Calculated properties

| Crystal | Method | Remark | Result |
|---|---|---|---|
| crystalline TaAlC2 on amorphous HfO2 with 7 O/nm² between them | r2SCAN | a learned potential made the glass; this method failed its lab check | effective work function 3.681 eV |
| Rh₂Sn contact on Si(110) | r2SCAN | - | areal energy density of the interface -0.83 J/m^2 |
| P21/c As2S3(010) on P213 RuSi(110) | r2SCAN+rVV10 with HSE06 band edges | - | valence band offset ΔEv (positive if lower in RuSi) -0.90 eV; conduction band offset ΔEc (positive if lower in RuSi) 1.11 eV |
| cubic FeSi(100)/cubic GeTe(100) junction | r2SCAN+rVV10 with HSE06 band edges | - | valence band offset ΔEv (positive if lower in GeTe) -0.88 eV; conduction band offset ΔEc (positive if lower in GeTe) 0.29 eV |